{"compound": "Ag4Cu", "space_group": "#139", "method": "DFT (LDA)", "density of states within about 0.2 eV of the Fermi level [states/eV per atom]": 0.275}
{"compound": "ZrRuCuZn", "space_group": "#47", "method": "DFT-PBEsol", "density of states within about 0.2 eV of the Fermi level [states/eV per atom]": 0.685, "mean Fermi velocity [10⁵ m/s]": 3.772, "shear modulus (Hill average) [GPa]": 48.88, "Young's modulus (Hill average) [GPa]": 133.4, "Drude plasma energy (mean over directions) [eV]": 4.779, "resistivity times mean free path, ρλ (mean over directions) [10⁻¹⁶ Ω m²]": 9.807}
{"compound": "AlZr2Ti", "space_group": "P4/mmm", "system": "on the lattice of MgZr2Ti", "method": "N12-SX", "density of states within about 0.2 eV of the Fermi level [states/eV per atom]": 0.602, "mean Fermi velocity [10⁵ m/s]": 4.302}
{"compound": "WMoSiGe3", "space_group": "#8", "system": "uniaxially strained by +1% along [100], zero transverse strain", "method": "DFT-PBEsol", "density of states within about 0.2 eV of the Fermi level [states/eV per atom]": 0.221, "energy relative to the unstrained cell [meV/atom]": 1.879, "uniaxial stress, positive in tension [GPa]": 3.945}
{"compound": "HfZrB4", "space_group": "#191", "method": "WC", "density of states within about 0.2 eV of the Fermi level [states/eV per atom]": 0.109}
{"compound": "ZrRhCoAl", "space_group": "#216", "method": "HISS", "remark": "not the ground state", "density of states within about 0.2 eV of the Fermi level [states/eV per atom]": 0.246, "spin polarisation near the Fermi level [%]": 100, "largest spin moment on one atom [μB]": 1.656}
{"compound": "LaNi2Ge", "space_group": "#166", "method": "DFT-PBEsol", "remark": "doubtful: the average over energy may be far from the value at the Fermi level itself, and can even change the other way", "density of states within about 0.2 eV of the Fermi level [states/eV per atom]": 0.735}
{"compound": "ZrTiSe3Te", "space_group": "#156", "method": "SCAN", "density of states within about 0.2 eV of the Fermi level [states/eV per atom]": 0.212}